First-principles data

## W7Co6 (R-3m), (10-11) surface, 8.1 Å film
DFT-PBEsol results
surface energy: 3.67 J/m2

## orthorhombic YScSb₂ (Pmmn), (010) face, 12.0 Å film
PET-MAD-S 1.6 (machine-learned potential) results
surface energy: 0.57 J/m2

## orthorhombic AgInSe₂ (Pna2₁), (100) face, 7.3 Å film
DFT-PBEsol results
surface energy: 0.28 J/m2

## orthorhombic Hf₂ZrRhAu₂Al₃ (Amm2), (010) face, 17.4 Å film
DFT-PBEsol results
surface energy: 2.09 J/m2